When Ga₃Zn₄CuY₂ (P4̄m2, No. 115) (+2% biaxial (100) strain at constant perpendicular cell length) is calculated with PBEsol, the density of states within about 0.2 eV of the Fermi energy is 0.368 states/eV per atom, the energy relative to the unstrained structure is 9.061 meV per atom and the mean in-plane stress σ_∥ (positive = tensile) is 3.946 GPa.
When Cr₂Sr₂O₅ (Pmmm, No. 47) (alternating spin-up and spin-down (001) planes) is calculated with r²SCAN (remark: doubtful), the density of states within about 0.2 eV of the Fermi energy is 0.415 states/eV per atom, the spin polarization near E_F is -11.91 % and the maximum atom-resolved spin moment is 3.152 Bohr magnetons.
When TaSSe (R3m, No. 160) is calculated with WC, the density of states within about 0.2 eV of the Fermi energy is 0.776 states/eV per atom and the average v_F is 2.668 10⁵ m/s.
When Hf4Ru5Zn (P4/mmm) (at 15 GPa) is calculated with PBEsol, the density of states within about 0.2 eV of the Fermi energy is 0.339 states/eV per atom.
We ran LDA on NbHf₂S₃Te₃ (P3m1, No. 156) (-1% biaxial strain parallel to (0001)) and found that its density of states within about 0.2 eV of the Fermi energy is 0.502 states/eV per atom.
When NiPt₂PdGe₂ (P3m1, No. 156) (at a pressure of 3 GPa) is calculated with N12, the density of states within about 0.2 eV of the Fermi energy is 0.424 states/eV per atom.
We ran OFR2 on CrV₂Si₆ (C222, No. 21) (+3% biaxial strain parallel to (100)) and found that its density of states within about 0.2 eV of the Fermi energy is 0.625 states/eV per atom.
When Sn₂NiSrGe (I4mm, No. 107) is calculated with PBEsol+SOC, the density of states within about 0.2 eV of the Fermi energy is 0.304 states/eV per atom.
We ran r²SCAN on Cu₂PtMn (P4/mmm, No. 123) and found that its density of states within about 0.2 eV of the Fermi energy is 0.211 states/eV per atom, its average v_F is 7.430 10⁵ m/s, its spin polarization near E_F is -11.44 %, its maximum atom-resolved spin moment is 4.172 Bohr magnetons and its orbital magnetic moment μ_L of the most magnetic species is 0.014 Bohr magnetons.
When PtFe₇ (I4/mmm, No. 139) is calculated with PBEsol+SOC, the density of states within about 0.2 eV of the Fermi energy is 0.604 states/eV per atom, the maximum atom-resolved spin moment is 2.672 Bohr magnetons and the maximum absolute local orbital moment is 0.101 Bohr magnetons.
When CaLaY2Te4 (P2/m) is calculated with r2SCAN+SOC, the density of states within about 0.2 eV of the Fermi energy is 0.527 states/eV per atom.
We ran r²SCAN on Al₄Mo₃ (I4/mmm, No. 139) and found that its density of states within about 0.2 eV of the Fermi energy is 0.620 states/eV per atom.
When ZrRh6Al (P4/mmm) (-1% biaxial strain in the (001) plane) is calculated with r²SCAN, the density of states within about 0.2 eV of the Fermi energy is 0.747 states/eV per atom, the energy relative to the unstrained structure is 2.800 meV per atom and the mean in-plane stress σ_∥ (positive = tensile) is -2.950 GPa.
We ran MS-PBEl on TiKCs₂F₆ (Fm3̄m, No. 225) (-0.75% biaxial strain parallel to (111)) (remark: doubtful: the cells may be in different spin or electronic states, so their differences needn't come from the stated change) and found that its density of states within about 0.2 eV of the Fermi energy is 0.559 states/eV per atom.
We ran MGGAC on CoUP₂ (P4/nmm, No. 129) and found that its density of states within about 0.2 eV of the Fermi energy is 0.658 states/eV per atom, its spin polarization near E_F is 68.57 % and its maximum atom-resolved spin moment is 1.860 Bohr magnetons.
When SrAg3Ga (I4mm) (on the lattice of SrZn3Ga) is calculated with GAM, the density of states within about 0.2 eV of the Fermi energy is 0.455 states/eV per atom.
We ran r²SCAN on Al₄Ni (I4/m, No. 87) (+2.4% biaxial strain parallel to (001)) and found that its density of states within about 0.2 eV of the Fermi energy is 0.405 states/eV per atom, its energy relative to the unstrained structure is 8.612 meV per atom and its mean in-plane stress σ_∥ (positive = tensile) is 3.710 GPa.
We ran LDA on Au₃PdZr₂ (P4mm, No. 99) and found that its density of states within about 0.2 eV of the Fermi energy is 0.446 states/eV per atom.
When Ni₂Ge (dinickel germanide) (P4/nmm, No. 129) (+1% biaxial strain parallel to (001)) is calculated with MS0 (remark: doubtful: the average over energy may be far from the value at the Fermi level itself, and can even change the other way), the density of states within about 0.2 eV of the Fermi energy is 0.278 states/eV per atom.
We ran TASK on BiGaBa₆Sb (P6̄, No. 174) and found that its density of states within about 0.2 eV of the Fermi energy is 0.752 states/eV per atom.
When MoSe₂ (molybdenum diselenide) (P3̄m1, No. 164) is calculated with HSE06+D3(BJ), the density of states within about 0.2 eV of the Fermi energy is 0.307 states/eV per atom and the average v_F is 4.688 10⁵ m/s.
When CrTa₂ (I4/mmm, No. 139) (uniaxial strain ∥ [110]: +1%, transverse dimensions constant) is calculated with v2-sregTM, the density of states within about 0.2 eV of the Fermi energy is 1.168 states/eV per atom and the average v_F is 3.670 10⁵ m/s.
When Cu₂Fe₃Co₃ (Cmmm, No. 65) is calculated with HSE06 (remark: doubtful: the cell isn't fully relaxed), the density of states within about 0.2 eV of the Fermi energy is 0.353 states/eV per atom, the spin polarization near E_F is -45.97 % and the maximum atom-resolved spin moment is 3.367 Bohr magnetons.
When RbDySe₂ (R3̄m, No. 166) is calculated with PBEsol (remark: doubtful), the density of states within about 0.2 eV of the Fermi energy is 1.504 states/eV per atom.
When SnTe (P63/mmc) (on the lattice of PbTe) is calculated with PBEsol, the density of states within about 0.2 eV of the Fermi energy is 0.168 states/eV per atom, the average v_F is 5.482 10⁵ m/s, the Hill shear modulus is 18.32 GPa, the aggregate Young's modulus Y (VRH) is 46.20 GPa, the C11 is 44.28 GPa and the C12 is 18.65 GPa. In experiments on unstrained SnTe (Fm-3m), the shear modulus is 19.7 GPa (ultrasonic pulse echo) and the Young's modulus is 51.2 GPa (ultrasonic pulse echo).
We ran TM on Eu2SiN2O2 (P-3m1) (at 2 GPa) and found that its density of states within about 0.2 eV of the Fermi energy is 1.040 states/eV per atom, its spin polarization near E_F is 99.88 % and its maximum atom-resolved spin moment is 5.911 Bohr magnetons.
We ran N12 on Mn₃CrS₆ (R3̄, No. 148) and found that its density of states within about 0.2 eV of the Fermi energy is 0.579 states/eV per atom, its spin polarization near E_F is -1.30 % and its maximum atom-resolved spin moment is 2.219 Bohr magnetons.
We ran r²SCAN on Ni₃Pt₄Pd (I4/mmm, No. 139) (+1.5% biaxial strain parallel to (110)) and found that its density of states within about 0.2 eV of the Fermi energy is 0.891 states/eV per atom, its spin polarization near E_F is -56.79 % and its maximum atom-resolved spin moment is 1.040 Bohr magnetons.
We ran PBEsol on Cu₅PtCo (Cm, No. 8) (+2% biaxial strain parallel to (001)) and found that its density of states within about 0.2 eV of the Fermi energy is 0.723 states/eV per atom, its spin polarization near E_F is -55.40 %, its maximum atom-resolved spin moment is 1.627 Bohr magnetons, its energy relative to the unstrained structure is 8.440 meV per atom and its mean in-plane stress σ_∥ (positive = tensile) is 5.633 GPa.
We ran TPSS on Nb₇V (P4/mmm, No. 123) and found that its density of states within about 0.2 eV of the Fermi energy is 1.603 states/eV per atom.
When VNbTi₂Si₄ (Pmmm, No. 47) (-1.5% biaxial strain parallel to (010)) is calculated with HSE06, the density of states within about 0.2 eV of the Fermi energy is 0.299 states/eV per atom.
We ran LAK on Cr₂Mo₃ (P4/mmm, No. 123) (+2.4% [001] uniaxial strain) and found that its density of states within about 0.2 eV of the Fermi energy is 0.522 states/eV per atom.